tetragonal Ga$_{3}$PAsSb (P$\bar{4}$m2, #115) was studied in B3PW91, where its calculated largest eigenvalue gap in the neighborhood of the Fermi level equals 1.242 eV and its calculated energy gap between occupied and unoccupied states equals 1.242 eV. Within r2SCAN+D3(BJ), a nanosheet of monoclinic Hf$_{2}$VS$_{3}$Se$_{3}$ (Cm, #8) (1 layer) is found to have a net magnetic moment μ of 0.12 μ_B/atom.